Computed values

| Compound | Case | Functional | Remark | Energy difference with respect to the film in the monoclinic phase [meV per formula unit] |
|---|---|---|---|---|
| tetragonal (P42/nmc) Hf0.5Zr0.5O2 with Si on 6.25% of the cation sites | clamped to the polar phase's (001) plane at +1% biaxial strain, in its own lowest orientation, one quasi-random Hf15Zr15Si2O64 cell | r²SCAN+rVV10 | this method missed its lab check; the tetragonal cell is distorted, and is tetragonal only on average | 13.0 |
| polar orthorhombic ZrO2 (space group 29) with a cation-site Ge fraction of 6.25% | film constrained in plane to the (001) net of the polar phase, biaxially strained by +3%, own lowest-energy orientation, alloy modeled by one Zr30Ge2O64 SQS | DFT-LDA | not checked against measurements | 72.0 |
| ZrO2 in the antipolar Pbca structure with a cation-site Si doping level of 6.25% | film constrained in plane to the (111) net of the polar phase, biaxially strained by +3%, own lowest-energy orientation, alloy modeled by one Zr30Si2O64 SQS | DFT-LDA | not checked against measurements | 76.4 |
| antipolar orthorhombic (Pbca) ZrO2 with Al on 6.25% of the cation sites and compensating vacancies on 1.56% of the O sites | clamped to the polar phase's (111) plane at +3% biaxial strain, in its own lowest orientation, one quasi-random Zr30Al2O63 cell | DFT (r2SCAN) | not checked against measurements | 71.7 |
| non-polar orthorhombic HfO2 (space group Pbcn) doped with 6.25 cat.% Al and charge-balanced by oxygen vacancies on 1.56% of oxygen sites | film constrained in plane to the (111) net of the polar phase, biaxially strained by +3%, own lowest-energy orientation, alloy modeled by one Hf30Al2O63 SQS | DFT (r2SCAN) | not checked against measurements | 24.8 |
| HfO2 in the antipolar Pbca structure with a cation-site Si doping level of 6.25% | film constrained in plane to the (111) net of the polar phase, biaxially strained by -3%, own lowest-energy orientation, alloy modeled by one Hf30Si2O64 SQS | DFT (r2SCAN) | not checked against measurements; the monoclinic phase is strongly distorted | 69.0 |
| tetragonal (P42/nmc) Hf0.5Zr0.5O2 with Al on 6.25% of the cation sites and compensating vacancies on 1.56% of the O sites | clamped to the polar phase's (111) plane at +3% biaxial strain, in its own lowest orientation, one quasi-random Hf15Zr15Al2O63 cell | DFT-LDA | the same calculation in r2SCAN+rVV10 missed its lab check; the tetragonal cell is distorted, and is tetragonal only on average | 13.8 |